DFT results

formula, symmetry, method, result
ordered Sr0.5Ca0.5S, P4/nmm, r²SCAN+rVV10, density ρ 3.17 g/cm^3; atomization energy per atom 5.04 eV per atom
magnesium manganese zinc arsenide MgMn4ZnAs4, I-42m, r²SCAN+rVV10, density ρ 4.91 g/cm^3; atomization energy per atom 3.38 eV per atom
gallium bromide GaBr, Fm-3m, r²SCAN+rVV10, density ρ 4.18 g/cm^3; atomization energy per atom 2.72 eV per atom
calcium magnesium silicide CaMgSi, Pnma, LAK, density ρ 1.96 g/cm^3; energy above the convex hull of competing phases 137 meV per atom
cesium molybdenum fluoride Cs3Mo2F9, R3m, r2SCAN meta-GGA, density ρ 4.66 g/cm^3; atomization energy per atom 4.38 eV per atom
ordered LiIn0.5Ga0.5, P6_3/mmc, r2SCAN meta-GGA, total magnetic moment per atom 0.0 μB/atom
yttrium palladium antimonide Y5Pd2Sb, I4/mcm, r2SCAN meta-GGA, ΔH_f -0.8 eV per atom
sodium platinum bromide Na2PtBr6, Fm-3m, r²SCAN+rVV10, density ρ 4.65 g/cm^3; energy above the convex hull of competing phases 87 meV per atom; atomization energy per atom 2.84 eV per atom